Simulation summary

Within hybrid DFT (HSE06), Al1 As2 Ga1 in Pmm2, no. 25 is found to have a calculated E_g of 2.02 eV.